Calculated properties

Formula & Space group & Case & Functional & 1D u_rms (O, 0 K, HSE06) [angstrom] & 1D u_rms (O, 298 K, HSE06) [angstrom] \\
\hline
Na3NbO4 & I-43m & element: O & harmonic phonons in HSE06 (as a correction to r2SCAN's) & 0.0561 & 0.083 \\